Computed values

Task: estimate the GGA-PBEsol result for HfTe2 [P63mc].
Answer: E_f -0.81 eV per atom

Task: estimate the GGA-PBEsol result for AlGaIn2Sb2As2 [Cm] ((4,4) superlattice).
Answer: E_f -0.15 eV per atom

Task: estimate the BEEF-vdW result for CuMoNb2 [P4/mmm].
Answer: E_f 0.02 eV per atom

Task: estimate the OFR2 result for Zn2AuCdY4 [Pmm2] ((1,1) superlattice) (remark: doubtful: it includes the strain energy of another functional's geometry).
Answer: E_f -0.49 eV per atom

Q: What does HSE give for ScSbIn2O6 [R3] (2 + 2 superlattice)?
A: The E_f is -1.97 eV per atom.

Q: What does r²SCAN give for Zn2Rh3Cr [P4/mmm] (remark: doubtful: it includes the strain energy of another functional's geometry)?
A: The E_f is -0.33 eV per atom.

Q: What does AM05 give for Rh2K2SeS3 [Cm] (remark: doubtful: it includes the strain energy of another functional's geometry)?
A: The E_f is -0.71 eV per atom.

Task: estimate the RPA@r2SCAN result for NbSe2H [R3m].
Answer: E_f -0.82 eV per atom

Task: estimate the GGA-PBEsol result for antiperovskite Y3AlC.
Answer: E_f -0.45 eV per atom

Q: What does PET-OMat-S (machine-learned potential) give for Pt3Mg2In [P4/mmm]?
A: The E_f is -0.70 eV per atom.

Task: estimate the WC result for ZnTiHfN [P2/c] ((2,2) superlattice) (remark: doubtful: it includes the strain energy of another functional's geometry).
Answer: E_f -1.19 eV per atom

Task: estimate the r2SCAN-L result for Al2Co2Ir2FeHf [P-4m2] (remark: doubtful: it includes the strain energy of another functional's geometry).
Answer: E_f -0.66 eV per atom